Simulation summary

Compound & Space group & System & Theory & Remark & Formation energy [eV per atom] \\
\hline
AuPS2 & Pm & - & r²SCAN & doubtful: it includes the strain energy of another functional's geometry & -0.17 \\
Sc$_4$SbTeSe$_2$ & P2/m & - & DFT-LDA & - & -1.48 \\
Ba$_2$CdP$_2$ & Ibam & - & GGA-PBEsol & - & -0.85 \\
Ta$_2$Mo$_3$S$_5$Se$_5$ & Cm & - & rev-vdW-DF2 & doubtful: it includes the strain energy of another functional's geometry & -0.94 \\
Sc5Co4Cu & P4/mmm & - & HSE & doubtful: it includes the strain energy of another functional's geometry & -0.20 \\
ScTiRu$_6$B & F$\bar{4}$3m & - & HSE & doubtful: it includes the strain energy of another functional's geometry & -0.36 \\
Ba$_2$LiAg$_3$In$_4$ & P$\bar{4}$m2 & - & SCAN & doubtful: it includes the strain energy of another functional's geometry & -0.39 \\
YIn$_2$GaAl$_3$N$_7$ & Cm & - & PET-MAD-S 1.6 (machine-learned potential) & - & -0.97 \\
La2Pd4Zn3Hg & C222 & - & MACE-MPA-0 (machine-learned potential) & - & -0.60 \\
Bi$_2$Sb$_2$STe$_5$ & Cm & two-dimensional crystal, 1-layer slab & DFT-LDA & - & -0.14 \\
LaAu$_2$ZnAl$_2$ & P$\bar{3}$m1 & - & r²SCAN & - & -0.61 \\
SrPt$_2$As$_2$ & P2$_1$/c & - & mBEEF & doubtful: it includes the strain energy of another functional's geometry & -0.90 \\